DFT results

Formula, Space group, Theory, Result
monoclinic CsCu(OH)2(010) surface, "P21/c, no. 14", r2SCAN+rVV10, surface energy γ 0.3 J/m2
"375 °C-annealed GaAs with a GaP content of 20% and magnesium doping of 10^19.2 cm⁻³ (growth conditions: 1000 °C, anion share 0.8, 10^−1.5 bar hydrogen)", -, VASP (PBEsol with hybrid band edges), μ − μ_sat 0.0247 eV
triclinic LiAsClF5, "P1, no. 1", HSE06, theoretical band gap 5.4 eV
tetragonal PbLu3V4O16, "I-4, no. 82", r²SCAN, enthalpy of formation -2.9 eV per atom